First-principles data

[harmonic transition-state theory on RPBE//rev-vdW-DF2] Rh–CH2CHCHCH2 bond cleavage in adsorbed Rh(CH2CHCHCH2), giving Rh* + CH2CHCHCH2*, on Rh(211) (remark: the saddle is mainly another motion than the bond's breaking): log₁₀ of the forward rate constant k_f (s⁻¹) at 200 °C = 8.2, log₁₀ of the forward rate constant k_f (s⁻¹) at 300 °C = 9.0, log₁₀ of the forward rate constant k_f (s⁻¹) at 400 °C = 9.5, log10 of the reverse reaction rate per site in s⁻¹ at unit coverages and 300 °C = 8.4
[r²SCAN+rVV10] Sn(tBu)(NMe2)3 adsorbed on hydroxylated α-Al2O3(0001), with 15.3 bridging OH per nm², coverage 0.73 per nm², intact (remark: not checked against measurements): binding energy to the surface (negative if bound) = -1.09 eV
[DFT (PBEsol)] rutile TiO2 with 2 Sc for Ti and 1 O vacancy in 8 formula units, lowest arrangement found, (001) film at -2% biaxial strain, space group Imm2 (remark: not checked against measurements): energy of the strained cell relative to the stress-free cell = 22.8 meV per formula unit, average in-plane stress σ_avg (> 0 for tension) = -5.7 GPa
[DFT (r2SCAN)] tritantalum pentanitride in Cmcm, point defect Sn_{Ta}, on the 8f site with 6 N neighbours at a mean 2.09 Å: tin Bader net charge at a total defect charge of +3 = 2.29 e, tin Bader net charge at a total defect charge of -1 = 2.31 e
[ωB97M-V/C-PCM//B3LYP-D4] F⁻ attack on a SiF3-OSiH3 cluster representing SiO2 with Si–O bond rupture in aqueous medium, 3 further explicit waters, etchant at 1 mol/L, associative path (remark: this method missed its lab check): ΔG‡ of TS4 (Si–O bond scission) measured from the separated reactants at 25 °C = -10.5 kJ mol⁻¹, free energy of the product complex with respect to the isolated reactants at 25 °C = -31.5 kJ mol⁻¹
[PBE0-D3(BJ)] gas-phase reaction SiPh(OMe)3 → Si(OMe)3 + Ph (remark: not checked against measurements): bond dissociation enthalpy at 298 K = 431.2 kJ mol⁻¹, entropy of reaction at 298 K and 1 bar = 191 J/(mol K)
[ωB97M(2)//PBE0-D3(BJ)] gas-phase reaction ZnHCl → ZnCl + H: bond dissociation enthalpy at 298 K = 335.8 kJ mol⁻¹
[DFT (PBEsol)] platinum in Fm-3m, atomic H_ads on the (111) face, unreconstructed, with the A step (close-packed, with a square microfacet), on the vicinal (557) surface with terraces 13.6 Å wide, one H per 8.3 Å of step, with H in the terrace's middle, in an hcp hollow, bonded to 3 Pt of the terrace (remark: converged only to about 0.04 eV): work function minus that of the bare surface = -0.02 eV